r2SCAN gives a Ca vacancy (V(Ca)) in cubic calcium difluoride (in its lowest form at each charge) (remark: not checked against measurements) a (−/2−) thermodynamic transition level above the valence band edge of 0.88 eV, a pressure coefficient of the (-1/-2) transition level relative to the valence band maximum of 45 meV/GPa and a linear pressure coefficient of E_CBM − ε(-1/-2) of 22 meV/GPa.
HSE06 gives substitutional N at the O site in a-InGaZnO with In:Ga:Zn = 2:2:1 (at an O site originally bonded to Ga at 1.85 Å, Ga at 1.86 Å, In at 2.25 Å) (remark: a learned potential made the glass; not checked against measurements, and a related check on crystals missed; one site in one model) a (+/−) thermodynamic transition level above the valence band edge of 1.59 eV.
HISS predicts that Au incorporated on the Hf sublattice (Au(Hf)) in monoclinic hafnium(IV) oxide [#14] (net spin 1 μB at charge -4 and 0 μB at charge -5) (remark: it has rearranged away from the named sites; one charge is never the lowest (negative U); an unsure charge correction; this method missed its lab check) has a (4−/5−) thermodynamic transition level above the valence band edge of 4.95 eV and a (4−/5−) thermodynamic transition level below the conduction band edge of 1.63 eV.
DD-RSH-CAM predicts that Hf incorporated on the C sublattice (Hf(C)) in β-carborundum (remark: spin-orbit coupling matters here, and is left out; less sure for a partly filled d or f shell; a charge may not be stable) has a (4+/3+) thermodynamic transition level above the valence band edge of 0.29 eV, a (4+/3+) thermodynamic transition level below the conduction band edge of 2.16 eV, a (3+/2+) thermodynamic transition level above the valence band edge of 0.39 eV, a (3+/2+) thermodynamic transition level below the conduction band edge of 2.05 eV, a (2+/+) thermodynamic transition level above the valence band edge of 1.67 eV and a (2+/+) thermodynamic transition level below the conduction band edge of 0.78 eV.
r2SCAN with HSE06 band edges gives Pd on Al's site in wurtzite AlN [P63mc] (remark: less sure for a partly filled d or f shell; the host's gap may be too narrow) a (2+/+) thermodynamic transition level above the valence band edge of 0.48 eV, a (2+/+) thermodynamic transition level below the conduction band edge of 5.11 eV, a (+/0) thermodynamic transition level above the valence band edge of 1.42 eV, a (+/0) thermodynamic transition level below the conduction band edge of 4.17 eV, a (0/−) thermodynamic transition level above the valence band edge of 2.78 eV and a (0/−) thermodynamic transition level below the conduction band edge of 2.82 eV.
r2SCAN with HSE06 band edges gives As incorporated on the O sublattice (As(O)) in ordered Hf0.5Zr0.5O2 [#4] (an ordered alloy, on the 2a site with 2 Zr + 1 Hf + 1 O neighbours at a mean 2.21 Å) (remark: the host's gap may be too narrow; this method missed its lab check) a (3+/+) thermodynamic transition level above the valence band edge of 2.56 eV and a (3+/+) thermodynamic transition level below the conduction band edge of 3.14 eV.
DD-RSH-CAM predicts that N incorporated on the O sublattice (N(O)) in monoclinic zirconium(IV) oxide (on the 4e site with 3 Zr + 1 O neighbours at a mean 2.21 Å) (remark: a charge may not be stable; this method missed its lab check) has a (4+/3+) thermodynamic transition level above the valence band edge of 2.12 eV, a (4+/3+) thermodynamic transition level below the conduction band edge of 4.17 eV, a (3+/2+) thermodynamic transition level above the valence band edge of 2.32 eV, a (3+/2+) thermodynamic transition level below the conduction band edge of 3.97 eV, a (2+/+) thermodynamic transition level above the valence band edge of 2.50 eV and a (2+/+) thermodynamic transition level below the conduction band edge of 3.79 eV.
HSE06 predicts that C incorporated on the O sublattice (C(O)) in rhombohedral yttrium oxide fluoride [#166] (remark: an unsure finite-size correction; the host's gap may be too narrow) has a (6+/4+) thermodynamic transition level above the valence band edge of 2.24 eV and a (6+/4+) thermodynamic transition level below the conduction band edge of 4.39 eV.
DD-RSH-CAM gives P in an interstitial position (P(i)) in rutile germanium(IV) oxide (remark: a lower state may be missing; the host's gap may be too wide; this method missed its lab check) a (3+/+) thermodynamic transition level above the valence band edge of 5.03 eV and a (3+/+) thermodynamic transition level below the conduction band edge of 0.20 eV.
DD-r2SCAN predicts that Ni incorporated on the Si sublattice (Ni(Si)) in sinoite (disilicon dinitride oxide) (in its lowest form at each charge) (remark: not checked against measurements) has a (−/2−) thermodynamic transition level above the valence band edge of 4.04 eV, a pressure coefficient of the (-1/-2) transition level relative to the valence band maximum of 33 meV/GPa and a linear pressure coefficient of E_CBM − ε(-1/-2) of 30 meV/GPa.
G0W0@r2SCAN + r2SCAN relaxation energies gives Ta in an interstitial position (Ta(i)) in α-aluminium trifluoride [#167] (remark: a lower state may be missing; spin-orbit coupling matters here, and is left out; less sure for a partly filled d or f shell; an unsure finite-size correction; the host's gap may be too narrow; not converged with the cell's size; not checked against measurements) a (5+/4+) thermodynamic transition level above the valence band edge of 4.04 eV.
HSE06 gives the H-Sb pair (H(i)–Sb(Si)) in zinc-blende Si0.5Ge0.5 (an ordered alloy, net spin 0 μB at charge +2 and 1 μB at charge +1, in a metastable form at charge +1) (remark: one charge is never the lowest (negative U); the pair isn't bound at some charges) a (2+/+) thermodynamic transition level above the valence band edge of 0.56 eV and a (2+/+) thermodynamic transition level below the conduction band edge of 0.53 eV.